Computed values

[r²SCAN+rVV10] Sc6Pd7Al16 [Fm-3m], (210) surface: surface energy γ = 1.8 J/m^2
[r2SCAN] orthorhombic IrNi2(001) [Immm, No. 71]: surface energy γ = 2.2 J/m^2
[rev-vdW-DF2] monoclinic TaSe3(10-2) [P21/m, No. 11]: surface energy γ = 0.3 J/m^2
[r2SCAN] tetragonal Ta2B(310) [I4/m, No. 87]: surface energy γ = 3.4 J/m^2
[r²SCAN+rVV10] rhombohedral FeBiO3(01-12): surface energy γ = 0.9 J/m^2
[r2SCAN] Ti2IrAl3 [P63/mmc], (21-30) surface: surface energy γ = 1.8 J/m^2
[r²SCAN+rVV10] orthorhombic BeZr3P2(103) [Pnma, No. 62]: surface energy γ = 2.1 J/m^2
[r2SCAN] rhombohedral Rh13Fe4Nd2(02-21) [R3m, No. 160]: surface energy γ = 2.1 J/m^2